Calculated properties

Sn2Pb3S2Se3(11-20) surface [R3m], 4.2 Å film
functional: DFT (LDA)
electron affinity (EA): 3.68 eV

ZnPt2Sc(100) surface [I-4m2], 5.7 Å film
functional: DFT (r2SCAN)
electron work function: 4.42 eV